[DFT (r2SCAN)] tantalum nitride (P-62m, no. 189), Br bound to the Ta vacancy, symmetry-distinct Ta site of lowest energy, 6 Br–N and 1 Br–Ta contacts: Br vibrational energy ħω (lowest of three modes, frozen host lattice) = 22 meV, Br vibrational energy ħω (middle of three modes, frozen host lattice) = 22 meV, highest Br vibrational frequency ħω in the rigid-lattice approximation = 31 meV